Calculated properties

outward migration of atomic sulfur at the silicon-terminated (011) surface of PtSi, lattice parameters ordered b < a < c, 1.3 atoms nm⁻² S, S moving from its lowest-energy site at 0–2.37 Å depth up to its lowest-energy site on the surface | RPBE on rescaled rev-vdW-DF2 geometries (remark: not checked against measurements; a host atom moved far off its site; metastable, as a structure with a displaced host atom lies lower; the saddle leads to a state with a displaced host atom) | overall barrier (without zero-point energy) 0.08 eV
inward diffusion of H at the Si/Ti-terminated C54-TiSi2(131) surface, axes a < b < c, the most weakly bound atom of an adsorbed layer of 9.5 H atoms/nm² (7 per cell), with the others left on the surface, from its most stable site up to 2.15 Å deep to that 2.15 to 4.3 Å deep | BEEF-vdW on rescaled rev-vdW-DF2 geometries (remark: not checked against measurements) | overall barrier (without zero-point energy) 0.46 eV
inward diffusion of O at the Si-terminated NbSi2(10-12) surface, the most weakly bound atom of an adsorbed layer of 9.8 O atoms/nm² (10 per cell), with the others left on the surface, from its most stable site on the surface to that up to 2.15 Å deep | BEEF-vdW on rescaled rev-vdW-DF2 geometries (remark: not checked against measurements; the layer reconstructs the surface, and other reconstructions may be lower; metastable, as a structure with one of the layer's atoms under the surface lies lower; the saddle leads to a state with another adatom moved) | overall barrier (without zero-point energy) 2.13 eV
β-ZrF₄ (-111) facet, ligand transfer F* + HCOOH → HCOO* + HF, which hands HCOO to a top Zr atom (originally bonded to 6 F), 1.80 nm² surface cell | HSE06-D3(BJ)//r²SCAN+rVV10 (remark: r2SCAN+rVV10 missed its lab check on barriers; the barrier may be largely the molecule's release from another site; the product has a lower form; the saddle may be that of another motion) | overall barrier (largest rise from any state to a later one, desorption included) 1.71 eV
hydroxylated monoclinic ZrO₂ (-111) with terminal OH, bridging OH and H₂O densities of 2.3, 2.3 and 2.3 nm⁻² respectively, reaction O-H* + Ta(NMe2)5 → O-Ta(NMe2)4* + HNMe2 (first ligand exchange), 1.33 nm² surface cell | ωB97M-V//r²SCAN+rVV10 (remark: r2SCAN+rVV10 missed its lab check on barriers; the path ends above the lowest product, and the step's own rise may be far lower) | overall barrier (largest rise from any state to a later one, desorption included) 0.82 eV
(0001) surface of β-Si₃N₄ with 6.0 NH₂ nm⁻² and 6.0 NH nm⁻², etch step (*N)2(*NH)SiF + HF(g) + NH3(g) → (*N)(*NH)SiF2 + *NH + NH3(g) (HF breaking the Si-N back bond (to *N), with NH3 as the proton's relay), 1.50 nm² surface cell | ωB97M-V//r²SCAN+rVV10 (remark: r2SCAN+rVV10 missed its lab check on barriers; a better way to the gas may need less; a higher saddle may lie on the way; the saddle covers only a later part of the step) | overall barrier (largest rise from any state to a later one, desorption included) 1.17 eV
inward diffusion of C at the Mo(100) surface, 1.3 C atoms/nm², from its most stable site on the surface to that up to 2.15 Å deep | BEEF-vdW on rescaled rev-vdW-DF2 geometries (remark: the same calculation in rev-vdW-DF2 missed its lab check) | overall barrier (without zero-point energy) 3.87 eV
fluorinated (0001)-oriented alpha-phase Al₂O₃, fluorine areal density 10.2×10¹⁴ cm⁻², ligand transfer F* + AlCl(CH3)2 → CH3* + AlFCl(CH3), which hands CH3 to a top Al atom (originally bonded to 2 O and 2 F; already with 2 CH3 in place of as many F), 1.37 nm² surface cell | rev-vdW-DF2//r²SCAN+rVV10 (remark: r2SCAN+rVV10 missed its lab check on barriers; a lower path may exist; other bonds change too; the barrier may be largely the molecule's release from another site; the product has a lower form; the starting surface has a lower form) | overall barrier (largest rise from any state to a later one, desorption included) 4.58 eV